DFT results

Task: estimate the PET-OMAD-S (machine-learned potential) result for Zr2Ti3Nb in P-6m2.
Answer: elastic stiffness coefficient c11 168.7 GPa, elastic stiffness coefficient c12 92.80 GPa, elastic stiffness coefficient c13 68.21 GPa, elastic stiffness coefficient c33 162.6 GPa, elastic stiffness coefficient c44 -0.94 GPa and Γ-point frequency of the computational cell's topmost phonon branch 250.8 cm⁻¹

Q: What does SevenNet-0 (machine-learned potential) give for HfZr2SnO8 in P-42m?
A: The elastic stiffness coefficient c11 is 166.3 GPa, the elastic stiffness coefficient c12 is 272.4 GPa, the elastic stiffness coefficient c13 is 128.3 GPa, the elastic stiffness coefficient c33 is 418.1 GPa, the elastic stiffness coefficient c44 is -29.07 GPa and the Γ-point frequency of the computational cell's topmost phonon branch is 681.3 cm⁻¹.

Task: estimate the CHGNet 0.3.0 (machine-learned potential) result for YCoO3 in R-3c.
Answer: elastic stiffness coefficient c11 146.7 GPa, elastic stiffness coefficient c12 92.98 GPa, elastic stiffness coefficient c13 45.96 GPa, elastic stiffness coefficient c33 148.3 GPa, elastic stiffness coefficient c44 -146.8 GPa and Γ-point frequency of the computational cell's topmost phonon branch 460.1 cm⁻¹

Q: What does PET-MAD-S 1.6+D3(BJ) (machine-learned potential) give for PbSiCS in R3m?
A: The elastic stiffness coefficient c11 is 91.62 GPa, the elastic stiffness coefficient c12 is 38.86 GPa, the elastic stiffness coefficient c13 is 4.78 GPa, the elastic stiffness coefficient c33 is 24.90 GPa and the elastic stiffness coefficient c44 is -1.45 GPa.

Task: estimate the MACE-MPA-0 (machine-learned potential) result for LaLuO3 in P3m1 (remark: doubtful: the cell is unstable against strain in DFT).
Answer: elastic stiffness coefficient c11 169.3 GPa, elastic stiffness coefficient c12 150.1 GPa, elastic stiffness coefficient c13 74.75 GPa, elastic stiffness coefficient c33 147.1 GPa and elastic stiffness coefficient c44 49.57 GPa

Q: What does GGA-PBEsol give for Fe2CoNi in P4/mmm (remark: doubtful: the cell is unstable against strain in DFT)?
A: The elastic stiffness coefficient c11 is 212.3 GPa, the elastic stiffness coefficient c12 is 233.2 GPa, the elastic stiffness coefficient c13 is 186.7 GPa, the elastic stiffness coefficient c33 is 252.4 GPa and the elastic stiffness coefficient c44 is 118.1 GPa.

Q: What does MACE-MPA-0 (machine-learned potential) give for InCu3O2 in R-3m?
A: The elastic stiffness coefficient c11 is 59.45 GPa, the elastic stiffness coefficient c12 is 50.15 GPa, the elastic stiffness coefficient c13 is 29.75 GPa, the elastic stiffness coefficient c33 is 43.29 GPa and the elastic stiffness coefficient c44 is -4.95 GPa.

Task: estimate the MACE-MPA-0 (machine-learned potential) result for PtCoOSe in R3m (remark: doubtful: it relaxed to a cell whose proportions differ from the given one's by over 8%).
Answer: elastic stiffness coefficient c11 75.27 GPa, elastic stiffness coefficient c12 83.76 GPa, elastic stiffness coefficient c13 52.52 GPa, elastic stiffness coefficient c33 98.37 GPa and elastic stiffness coefficient c44 30.19 GPa

Task: estimate the MACE-MPA-0 (machine-learned potential) result for Ba3C in P63/mcm.
Answer: elastic stiffness coefficient c11 19.46 GPa, elastic stiffness coefficient c12 6.79 GPa, elastic stiffness coefficient c13 0.56 GPa, elastic stiffness coefficient c33 44.75 GPa and elastic stiffness coefficient c44 -0.58 GPa

Q: What does r²SCAN give for body-centered cubic Ni?
A: The elastic stiffness coefficient c11 is 159.9 GPa, the elastic stiffness coefficient c12 is 243.8 GPa, the elastic stiffness coefficient c44 is 172.7 GPa and the largest on-site spin moment is 0.625 μ_B.
Experimentally, Ni (fcc, Fm-3m) has an ordered moment of 0.6 μB (for Ni, 0 K, neutron diffraction).

Q: What does GGA-PBEsol give for V2MnCo in P4/mmm?
A: The elastic stiffness coefficient c11 is 383.1 GPa, the elastic stiffness coefficient c12 is 151.9 GPa, the elastic stiffness coefficient c13 is 173.3 GPa, the elastic stiffness coefficient c33 is 349.3 GPa, the elastic stiffness coefficient c44 is 81.90 GPa and the polycrystalline Poisson's ratio ν (Hill average) is 0.327.

Q: What does PET-OMat-S (machine-learned potential) give for Au3AgIn in P3m1?
A: The elastic stiffness coefficient c11 is 90.54 GPa, the elastic stiffness coefficient c12 is 102.0 GPa, the elastic stiffness coefficient c13 is 69.56 GPa, the elastic stiffness coefficient c33 is 125.8 GPa and the elastic stiffness coefficient c44 is 5.35 GPa.